Computed values

dissociation of adsorbed SiHCl₃ into adsorbed SiHCl₂ and Cl on the F-covered, Si-terminated TaSi₂(101̄2) surface (15.7 F nm⁻²), 1.53 nm² cell | RPBE//rev-vdW-DF2 (remark: the layer has a lower arrangement that the search missed; the surface itself rearranges; counts from the reactant's rearranged layer; the top may be too high, as its layer is in a higher form than the reactant's; the search may have missed a lower arrangement of the layer; may include a further rebuilding of the surface; further bonds break past the saddle; it binds differently on the clean surface) | energy of the transition state less that on the clean surface, both relative to the gas 2.83 eV
amorphous InGaO_x (In/Ga = 1/2), O atom (of a hydroxyl; neighbours Ga at 1.98 Å (which has 5 O), In at 2.16 Å (6 O), In at 2.51 Å (7 O); H at 1.002 Å; 1.0 Å from the defect) at interstitial H (charge +1; as a hydroxyl; nearest metals Ga at 2.3 Å, Ga at 2.4 Å, In at 2.5 Å, Ga at 3.0 Å and In at 3.0 Å), 1 eV broadening, energy scale calibrated to ZnO's measured peak | r2SCAN with half a core hole (remark: such values missed their lab check; a learned potential made the glass) | onset of the O K-edge absorption (where the cross-section reaches 0.25 Mb) 533.43 eV | centroid of the O K-edge absorption (over 528 to 548 eV) 540.35 eV | peak energy of the O K-edge absorption (the only peak) 541.1 eV
Ir(111) (clean), band of the in-plane vibration of H bonded to three Ir (the lower in wavenumber of 2 such; one mode per cell) at the reacting site before the step NMe2* + H* → HNMe2 (earlier: HNMe2 dissociates at a bond to H), 1.0 nm² cell | DFT-PBEsol (remark: not checked against measurements) | infrared intensity (per cell, field normal to the surface) 0.0 km/mol
MoP (space group No. 187), Mo-site Fe | DFT (r2SCAN) (remark: not checked against measurements) | solution energy (against bulk Fe and bulk Mo) 1.41 eV
ordered Hf₀.₅Zr₀.₅O₂ (space group No. 7), N interstitial defect, net spin 0 μB at charge +5 and 1 μB at charge +4, in a metastable form at charge +4 | DD-r2SCAN (remark: one charge is never the lowest (negative U); an unsure charge correction; the carrier changes its orbital on the way; one vibration describes it poorly; a lower structure may be missing; the host also self-traps holes; such barriers missed their lab check, and real ones can be far lower) | classical capture barrier from the configuration-coordinate curves (hole capture at charge +4) 0.15 eV
bilayer of GaSe-type Ga2SSe (Se-Ga-Ga-S from the bottom) on GaS in AbbA AccA stacking, sites lettered from the bottom, anions in capitals, strained to a common lattice | HSE06-D3(BJ) on r2SCAN+rVV10 geometries (remark: not checked against measurements; sensitive to the layer spacing, which this method didn't relax) | energy relative to AbbA BaaB stacking 92.28 meV per unit cell
amorphous InZnO_x (In/Zn = 2/1), O atom (bonded to 1 In and 3 Zn at 1.94 to 2.30 Å), defect-free, quenched sample 6 | LAK on r2SCAN geometries (remark: such values missed their lab check; a learned potential made the glass) | quadrupole coupling C_Q of ¹⁷O -2.69 MHz
a free-standing (101) film of 6 cation layers cut from tetragonal (P42/nmc) ZrO2, indexed on a 3.6 × 3.6 × 5.2 Å cell, bare, doped with 1 Sn for Zr per 45 Å² cell, dopants in the middle layers | r2SCAN+rVV10 (remark: not checked against measurements; the k-mesh can miss a band edge) | ionisation energy (mean of both faces) 7.14 eV | electron affinity (mean of both faces) 2.86 eV | theoretical band gap (counting any surface states) 4.28 eV
reaction Ru(EtCp)2* → Ru(cyclo[C(CH2CH3)CCHCHCH])(EtCp)* + H* on Ru(10-15) precovered with 5.9 O per nm², 1.69 nm² cell | r2SCAN+rVV10//rev-vdW-DF2 (remark: the same calculation in rev-vdW-DF2 missed its lab check on clean surfaces' barriers; the layer rearranges into a higher form than its reference, and a lower one may exist; the search may have missed a lower arrangement of the layer) | energy of the transition state relative to the gas-phase reactant -1.56 eV
hexagonal GaN, Ga-site Pt, charge +2, spin 1/2, about Cs symmetry, nucleus: Ga with 4 N at 1.92 to 2.01 Å, 3.21 Å from the atom with the most spin, mean of 4 alike | hybrid DFT (HSE06) | quadrupole coupling eQVzz/h of ⁶⁹Ga 26.2 MHz | field-gradient asymmetry η 0.29 | net spin on the atom (in its Voronoi cell) -0.001 electrons | net s spin on the atom (in its PAW sphere) -0.001 electrons | net p spin on the atom (in its PAW sphere) -0.003 electrons | net d spin on the atom (in its PAW sphere) 0.002 electrons
rutile TiO2 (space group P42/mnm), Ni on Ti's site, charge +2, spin 1, about Cs symmetry, nucleus: Ni with 6 O at 1.85 to 1.87 Å, part of the defect, 1.86 Å from the atom with the most spin | hybrid DFT (HSE06) (remark: a lower, rearranged state exists; the ground state is unsure) | net spin on the atom (in its Voronoi cell) -0.043 electrons | net s spin on the atom (in its PAW sphere) -0.005 electrons | net p spin on the atom (in its PAW sphere) -0.010 electrons | net d spin on the atom (in its PAW sphere) -0.033 electrons
P21/c monoclinic phase of Hf₀.₅Zr₀.₅O₂ with Ba dopants at 6.25% of cation sites and charge-neutralizing O vacancies at 3.12% of sites, clamped to the polar phase's (001) plane at 0% biaxial strain, in its own lowest orientation, one quasi-random Hf15Zr15Ba2O62 cell | r2SCAN+rVV10 (remark: not checked against measurements) | energy relative to the polar Pca21 film -10.5 meV per formula unit
amorphous HfO2 with 6.7 F per nm², Ta atom (bonded to 5 Cl, and to F of the surface) of intact adsorbed TaCl5, coverage 0.84 per nm² | HSE06 ΔSCF on r2SCAN+rVV10 geometries (remark: its lab check passed, but had no case like this; one small patch, and a learned potential made the glass; the surface is metastable, as it has a lower form; its calibration, in a metal, may not carry over; less sure, as electrons probably drifted into a level that the hole pulls down; less sure for a transition metal in a compound) | core-level Ta 4f7/2 binding energy (from the vacuum level of the adsorbate-free surface, calibrated to one measured line) 33.70 eV
bare AlN(10-10), surface Al atom (bonded to 3 N, and to N of the adsorbate; 0.1 Å above the adsorbate-free surface's top heavy atom) beside intact adsorbed SiMe3(NHSiMe3), coverage 0.59 per nm² | PBEsol ΔSCF on r2SCAN+rVV10 geometries (remark: its lab check passed, but had no case like this; its calibration, in a metal, may not carry over; at best metastable, as a reacted form is lower) | core-level Al 2p3/2 binding energy (from the vacuum level of the adsorbate-free surface, calibrated to one measured line) 77.89 eV
the product complex of the gas-phase ligand exchange MgCp2 + AlCl3 → MgCpCl + AlCpCl2, singlet | ωB97X-D3(BJ) | Mg-C distance (bond that the reaction breaks) 4.91 Å | Mg-C Mayer bond order (bond that the reaction breaks) 0.00 | Al-Cl distance (bond that the reaction breaks) 2.25 Å | Al-Cl Mayer bond order (bond that the reaction breaks) 0.75 | Mg-Cl distance (bond that the reaction forms) 2.48 Å | Mg-Cl Mayer bond order (bond that the reaction forms) 0.38
Zr substituting for Ir at the Σ5 (310)[001] symmetric tilt grain boundary in CsCl-type IrAl, one solute atom per 0.85 nm² | DFT-PBEsol (remark: not checked against measurements) | Rice-Wang change in the work of separation per solute atom (negative if embrittling) (solute at its most stable site on either fracture surface) -0.91 eV